First-principles data

Q: What does r2SCAN give for monoclinic Cs2SnSe3 (20-1) [C2/m, no. 12]?
A: The specific surface energy is 0.16 J m⁻².

Task: estimate the r2SCAN+rVV10 result for orthorhombic Cs2Te2 [Cmce, no. 64].
Answer: atomic volume 45.7 Å³/atom